Calculated properties

With transition-state theory on ωB97M-V//r2SCAN+rVV10, we obtain for the reaction Mo(CO)3(cht·H)* + H2 → MoH(CO)3(cht·H)* + H* (with that H on an atom that held the fragment) on methylated amorphous SiO2 (a model of SiOCH), with 2.8 Si-CH3 and 1.4 OH per nm², carrying the product of O-H* + Mo(cht)(CO)3 → O-Mo(CO)3(cht·H)* (1.45 nm² cell, gas at 10 Pa) (remark: not checked against measurements; a by-product's leaving isn't counted; a higher saddle may lie on the way; a product has no bond to the surface, and might desorb; one patch of a glass that a learned potential made; other bonds change too; the precursor's own reaction is doubtful; the product can fall back, so it assumes a further step that takes 1 s; the slab may have a lower form; with estimated vibrations) a log10 of the net rate per site in s⁻¹, ignoring competing reactions (150 °C) of -15.6, a log10 of the net rate per site in s⁻¹, ignoring competing reactions (250 °C) of -14.9, a log10 of the net rate per site in s⁻¹, ignoring competing reactions (350 °C) of -14.4 and a log10 of the net rate per site in s⁻¹, ignoring competing reactions (450 °C) of -14.1. Calculations on (cyclopentadienyl)tris(dimethylamido)hafnium adsorbed on a full inhibitor layer of benzotriazole (bound by benzotriazole + OH* → C6H4N3* + H2O; 4.2 per nm²) on a-HfO2 slab with 6.7 surface OH per nm² (1.19 nm² cell) with transition-state theory on optB88-vdW//r2SCAN+rVV10 (remark: not checked against measurements; one patch of a glass that a learned potential made; with estimated vibrations) yield a Arrhenius activation energy of molecular desorption (250 °C) of 1.08 eV, a log10 of the rate constant of molecular desorption in s⁻¹ (150 °C) of 6.3, a log10 of the rate constant of molecular desorption in s⁻¹ (250 °C) of 8.7 and a log10 of the rate constant of molecular desorption in s⁻¹ (350 °C) of 10.4. With RPBE//r2SCAN+rVV10, we obtain for the reaction C2H5O* → C2H4O + H* at a full inhibitor layer of ethanol (bound by EtOH → C2H5O* + ½ H2; 6.7 per nm²) on bare TiN(100) surface (1.78 nm² cell) (remark: r2SCAN+rVV10 missed its lab check on layers' densities and losses; other bonds change too; the reference surface relaxed to a lower form) a reaction energy (to the adsorbed products) of 1.33 eV, a reaction energy (to the separated products) of 1.15 eV and a desorption energy of the gaseous product of -0.18 eV. Calculations on MoO2Br2 adsorbed on a full inhibitor layer of aniline (bound by aniline → C6H6N* + ½ H2; 2.7 per nm²), less one molecule per cell, on bare tungsten(110) (1.48 nm² cell, gas at 10 Pa) with transition-state theory on optB88-vdW//r2SCAN+rVV10 (remark: not checked against measurements; with estimated vibrations) yield a log10 of the equilibrium fractional coverage by the intact molecule, ignoring reactions (400 °C) of 0.0. With transition-state theory on r2SCAN+rVV10, we obtain for the reaction [C2H5O]* + Hf(NMe2)4 → NMe2* + [C2H5O]Hf(NMe2)3 (Hf(NMe2)4 = tetrakis(dimethylamido)hafnium) at a full inhibitor layer of ethanol (bound by EtOH → C2H5O* + ½ H2; 4.7 per nm²) on bare copper(111) (1.48 nm² cell, gas at 10 Pa) (remark: not checked against measurements; from a constrained structure, not a true saddle; the separated products may be too high; the top may be a constrained point on the way into the layer; with estimated vibrations) a log10 of the net rate per site in s⁻¹, ignoring competing reactions (150 °C) of -7.1, a log10 of the net rate per site in s⁻¹, ignoring competing reactions (250 °C) of -6.7 and a log10 of the net rate per site in s⁻¹, ignoring competing reactions (350 °C) of -6.5. Calculations on the reaction RuO4 → RuO3* + O* at a full inhibitor layer of acetic acid (bound by AcOH → C2H3O2* + ½ H2; 7.6 per nm²) on bare ruthenium(0001) (1.57 nm² cell, gas at 10 Pa) with transition-state theory on optB88-vdW//r2SCAN+rVV10 (remark: not checked against measurements; each molecule is taken to wait as the bound ion; from a constrained structure, not a true saddle; the adsorbed precursor is ionized, so this holds only at about one per cell; the inhibitors move aside, over an unknown barrier; the top may be a constrained point on the way into the layer; with estimated vibrations) yield a log10 of the rate constant of the reaction from the adsorbed state in s⁻¹ (250 °C) of -2.4.